{"compound": "4H-SiC", "space_group": "P63mc", "system": "Ir on C's site, 4H polytype, quasi-cubic (k) C site, charge +1, no free-carrier scattering, 1e20 defects/cm³", "method": "r2SCAN + T-matrix and Boltzmann transport", "remark": "this method missed its lab check on dopants that give free carriers; the defect's scattering is probably a little low", "average rate of phonon scattering by defects at 2 THz [ns⁻¹]": 45, "average rate of phonon scattering by defects at 3 THz [ns⁻¹]": 800, "average rate of phonon scattering by defects at 4 THz [ns⁻¹]": 53, "average rate of phonon scattering by defects at 6 THz [ns⁻¹]": 38, "average rate of phonon scattering by defects at 8 THz [ns⁻¹]": 93, "average rate of phonon scattering by defects at 12 THz [ns⁻¹]": 120}